First-principles data

CCCCC* dissociation into CCC* and C2* on Ru(0001) | RPBE//rev-vdW-DF2 (remark: not checked against measurements) | reaction energy with each species adsorbed separately: -0.16 eV
reaction MoHCp2* → MoCp2* + H* on Si-terminated Mo3Si(110) | rev-vdW-DF2 (remark: this method puts whole depositions too far uphill) | reaction energy with each species adsorbed separately: 0.04 eV
amorphous Si3N4 surface with 4.3 NH2 nm⁻² and 4.3 NH nm⁻², reaction N-H* + B2H6 → N-B2H5* + H2, lateral cell area: 1.16 nm² | rev-vdW-DF2//r2SCAN+rVV10 (remark: not checked against measurements; its edge-sharing tetrahedra may be unusually reactive; one patch of a glass that a learned potential made; other bonds change too; the slab has a lower form) | energy of the adsorbed products relative to the separated reactants: -0.84 eV | reaction energy to the fully separated products, referenced to the separated reactants: -0.77 eV | by-product desorption energy: 0.07 eV
amorphous SiO2 with a methylated surface, used as a model of SiOCH, having 2.8 Si-CH3 and 1.4 OH per square nanometer, reaction O-H* + HfCp2Me2 → O-Hf(C5H5)2Me* + CH4 (HfCp2Me2 = bis(cyclopentadienyl)dimethylhafnium), lateral cell area: 1.45 nm² | optB88-vdW//r2SCAN+rVV10 (remark: not checked against measurements; one patch of a glass that a learned potential made; the slab may have a lower form) | energy of the adsorbed products relative to the separated reactants: -3.03 eV | reaction energy to the fully separated products, referenced to the separated reactants: -2.80 eV | by-product desorption energy: 0.22 eV
fluorinated α-Al2O3(0001) with 15.3×10¹⁴ F/cm², ligand transfer F* + SiCl2(CH3)2 → Cl* + SiFCl(CH3)2, which hands Cl to a top Al atom (originally bonded to 3 O and 3 F), lateral cell area of 1.37 nm² | rev-vdW-DF2//r2SCAN+rVV10 (remark: not checked against measurements; a surface atom is also pulled from its site) | energy change from the separated reactants to the products as adsorbed, desorption not included: 1.40 eV
surface reaction MoO2(C2H5)F_ads → MoO2(C2H4)F_ads + H_ads on single-crystal Mo(110) | r2SCAN+rVV10//rev-vdW-DF2 (remark: this method puts whole depositions too far uphill) | reaction energy with each species adsorbed separately: -0.96 eV
dissociation of adsorbed CHNH2 into CNH2* and H* on Si-terminated C54 TiSi2(111) | rev-vdW-DF2 (remark: not checked against measurements) | reaction energy with each species adsorbed separately: 0.32 eV
reaction Al(CH3CH(CH2)CH3)2(CH2CHCH2)* → Al(CH3CH(CH2)CH3)(CH2CHCH2)* + CH3CH(CH2)CH3* on Al/Ni-terminated NiAl(110) | optB88-vdW//rev-vdW-DF2 (remark: this method puts whole depositions too far uphill) | reaction energy with each species adsorbed separately: -0.09 eV
Ti(HI)(NH)* fragmentation step giving Ti(NH)* + HI* on a TiN(100) slab with an N/Ti mixed termination | RPBE//rev-vdW-DF2 (remark: this method puts whole depositions too far uphill) | reaction energy with each species adsorbed separately: 0.61 eV
bond scission in CH2CHCHC* yielding CHCHCHC* + H* on Si-terminated TiSi(210) (axes chosen so that b < c < a) | RPBE//rev-vdW-DF2 (remark: not checked against measurements) | reaction energy with each species adsorbed separately: -0.12 eV
amorphous TiO2 with 4.1 OH per nm², reaction [C6H6N]* + MoCl5 → Cl* + [C6H6N]MoCl4 at a full inhibitor layer of aniline (bound by aniline + OH* → C6H6N* + H2O; 2.7 per nm²), less one molecule per cell,, 1.46 nm² cell | r2SCAN+rVV10 (remark: not checked against measurements; in the adsorbed product the ligand only bridges to the surface; one patch of a glass that a learned potential made) | energy of the adsorbed products relative to the separated reactants: -1.77 eV
hydrogenated a-SiC containing 42 atom % H (Si40C44H60 supercell), reaction Si-Si + HF → Si-F + H-Si of one molecule with one Si-Si bond, at one representative 2.48 Å bond, attacked Si coordinated to 3 C and 1 Si, leaving Si coordinated to 3 C and 1 Si at 99°, 107° and 110° to that bond | r2SCAN on r2SCAN+rVV10 geometries (remark: the same calculation in r2SCAN+rVV10 missed its lab check on reaction energies; the glass is a bond-switching model) | reaction energy relative to the gas-phase molecule and the pristine glass (negative = exothermic): 0.20 eV